compound & space group & system & functional & remark & result \\
\hline
In2Sn7 & P-31m & (10-10) surface, 19.7 Å film & r2SCAN & doubtful: this method may have relaxed the cell to another structure than the given one & density of states within about 0.2 eV of the Fermi level 0.480 states/eV per atom \\
B2CoFe2 & P4/mbm, tetragonal & (101) slab, 3.8 Å thick layer & r2SCAN & - & density of states within about 0.2 eV of the Fermi level 0.553 states/eV per atom; spin polarisation near the Fermi level -39.37 %; largest spin moment on one atom 2.897 μB \\
Bi2Rh2Sr & P21/m, monoclinic & - & MS0 & - & density of states within about 0.2 eV of the Fermi level 0.597 states/eV per atom \\
VPd & - & (001) film, about 12 Å thick, with Co for the outermost Pd & vdW-DF-cx & - & density of states within about 0.2 eV of the Fermi level 1.239 states/eV per atom \\
Cr3Si4 & I4/mmm & (110) surface, 10.7 Å film & PBEsol & - & density of states within about 0.2 eV of the Fermi level 0.524 states/eV per atom \\
Mn8Si & I4/mmm, tetragonal & (110) slab, 5.2 Å thick layer & PBEsol & doubtful & density of states within about 0.2 eV of the Fermi level 1.263 states/eV per atom; spin polarisation near the Fermi level 2.73 %; largest spin moment on one atom 2.800 μB \\
FeHf4 & I4/m, tetragonal & (100) slab, 7.7 Å thick layer & LDA & - & density of states within about 0.2 eV of the Fermi level 1.301 states/eV per atom; largest spin moment on one atom 0.002 μB \\
CuPt2 & P63/mmc, hexagonal & (0001) slab, 13.2 Å thick layer & r2SCAN & doubtful & density of states within about 0.2 eV of the Fermi level 0.939 states/eV per atom \\
In3Ni7 & C2/m, monoclinic & - & BLYP & - & density of states within about 0.2 eV of the Fermi level 0.720 states/eV per atom \\
CaLa2P & R-3m, rhombohedral & - & rMS-RPBEl & - & density of states within about 0.2 eV of the Fermi level 1.301 states/eV per atom; mean Fermi velocity 2.055 10⁵ m/s \\
CuRh5 & C2/m, monoclinic & - & r2SCAN & - & density of states within about 0.2 eV of the Fermi level 1.514 states/eV per atom \\
CHf2Ni & Cmcm, orthorhombic & - & mBEEF & - & density of states within about 0.2 eV of the Fermi level 0.398 states/eV per atom \\
RhPt2Zn & R-3m & - & HISS & - & density of states within about 0.2 eV of the Fermi level 0.361 states/eV per atom; spin polarisation near the Fermi level -32.36 %; largest spin moment on one atom 1.370 μB \\
Mg2Pt3Pd8 & P-1 & (010) surface, 5.9 Å film & HSE06 & - & density of states within about 0.2 eV of the Fermi level 0.784 states/eV per atom \\
Sr2CuO2ClI & I4mm & (100) surface, 9.9 Å film & HISS & - & density of states within about 0.2 eV of the Fermi level 0.169 states/eV per atom \\
Sb4Se3Te3 & Immm, orthorhombic & (010) slab, 12.1 Å thick layer & LDA & - & density of states within about 0.2 eV of the Fermi level 0.544 states/eV per atom \\